DFT results

Calculations on a pseudomorphic Ir overlayer on Au(111) (coverage of 1 monolayer) with r2SCAN+rVV10 yield an E$_{vac}$ − E$_F$ of 5.95 eV, a minimum first-layer–substrate Au distance of 2.79 Å, a Bader partial charge per atom in the first layer of -0.03 e, a surface-layer spin moment per atom, magnitude, from Hirshfeld analysis of 0.70 Bohr magnetons and a d-band center of the topmost atomic layer (E$_F$ = 0) of -1.53 eV.

With ωB97M-V/C-PCM//B3LYP-D4 with no outer waters, we obtain for the conversion of [Sn(OH)$_4$(H$_2$O)$_2$] to [Sn(H$_2$PO$_4$)(OH)$_3$(H$_2$O)$_2$] in water with uptake of H$_3$PO$_4$ and release of H$_2$O (ligand, in any protonation state: phosphate) (remark: not checked against measurements, and ωB97M-V/SMD's mean absolute error on binding constants is 8.1 log units) a decimal logarithm of the equilibrium constant K at 25 °C of 6.9.

Calculations on ZrO$_2$, tetragonal, S.G. P42/nmc, cation sites 3.12% Y and 3.12% Nb (cell and ions relaxed to zero stress, single Zr$_{30}$YNbO$_{64}$ SQS cell) with r2SCAN+rVV10 yield an effective coordination number (ECN) of O of 3.3 and an average first-shell bond length of O of 2.149 Å.

Calculations on the anti-phase boundary on the (110) plane in AlSb (space group F-43m) (after in-plane rigid-body translation from the ideal structure, repeat period 30 Å) with r²SCAN (remark: not checked against measurements) yield a theoretical band gap reduction of 0.371 eV, a VBM shift relative to the perfect crystal of 0.295 eV and a conduction band offset relative to the perfect crystal (positive upward) of -0.076 eV.

With r2SCAN+rVV10, we obtain for the previously adsorbate-free (100) face of MgO loaded with 17.0 HF per square nanometer (1.41 nm² slab cell) (remark: a rebuilt layer, which a real surface needn't reach) a q_O from Bader analysis before modification, averaged over surface O that will bond to 1 added H of -1.74 e, a mean net atomic charge (Bader) after modification, surface O with 1 added H neighbours of -1.50 e, an avg. O-Mg back bond length, surface before modification, intact bonds, surface O with 1 added H of 2.101 Å and a final mean length of surviving O–Mg back bonds at surface O coordinated by 1 added H of 2.088 Å.

Calculations on a β-Si$_3$N$_4$(10-10) slab with 0.8 HF adsorbed per nm² of its initially bare face (1.32 nm² slab cell) with r2SCAN+rVV10 (remark: a rebuilt layer, which a real surface needn't reach) yield a number of cleaved back bonds in the supercell of 1.

Calculations on grain-boundary Pt in bcc Mo, S3 (112)[1-10] symmetric tilt boundary (Γ = 1/0.73 atoms/nm²) with RPBE (remark: only its sign in r2SCAN was checked against measurements) yield an effect of solute on work of separation, per solute atom, Rice-Wang (positive = cohesion-enhancing, negative = embrittling), ground-state solute site on either fracture surface of -0.73 eV.

Calculations on an H atom (neighbours Ga at 1.55 Å (which has 3 O); nearest O at 2.64 and 2.69 Å; H at 2.20 Å) at an O vacancy holding two H (charge 0; as two H on metals; the missing O was bonded to 3 Ga; nearest metals Ga at 1.9 Å, Ga at 2.0 Å, Ga at 2.4 Å, Ga at 3.3 Å and Ga at 3.4 Å) in amorphous Ga-Zn mixed oxide with a molar Ga-to-Zn ratio of 2:1 with HSE06 on r2SCAN geometries (remark: such values missed their lab check, which had only other elements; a learned potential made the glass) yield a ²H C_Q of 0.078 MHz and a η (EFG) of 0.10.

With r²SCAN, we obtain for HfO$_2$ (space group P2$_1$/c) (baddeleyite form, lattice parameters a < b < c, monoclinic angle β = 100°, under (011)[100] shear stress only) a strain along the plane normal under 1.4% shear of 0.1 %, a strain along the plane normal under 3.5% shear of 0.2 %, a strain along the plane normal under 7% shear of 0.5 %, a strain along the plane normal under 8.8% shear of 0.6 %, a strain along the plane normal under 10.5% shear of 0.8 % and a strain along the plane normal under 11.4% shear of 1.0 %.

With LAK on r2SCAN geometries, we obtain for an In atom (bonded to 5 O at 2.08 to 2.28 Å) in a-InGaZnO (In:Ga:Zn = 1:2:1) (defect-free, melt-quenched sample 1) (remark: such values missed their lab check, which had only other elements; a learned potential made the glass) a ¹¹⁵In C_Q of 222 MHz.

With rev-vdW-DF2, we obtain for PH2 adsorbed on Si-terminated tetragonal MoSi2(112) a net Bader charge of the adsorbate of -0.41 e, a Δφ on adsorption at 1.24 nm² per adsorbate of 0.05 eV and a maximum harmonic vibrational wavenumber of the adsorbate of 2292 1/cm.

With r²SCAN, we obtain for the point defect C$_{\mathrm{W}}$ in WO$_3$ (space group P2$_1$/c) (remark: the spin is unsure) an unpaired electron count at charge +2 of 2, an unpaired electron count at charge -2 of 0.0 and a C local moment for q = +2 (PAW sphere) of 0.00 Bohr magnetons.